Task: estimate the PBE result for HZO (Pmmn, #59) (-1.6% biaxial strain parallel to (001)).
Answer: cell volume per atom 11.1 Å3/atom

Task: estimate the HSE06@PBE result for In6GaAlN8 (P3m1).
Answer: calculated energy gap 1.42 eV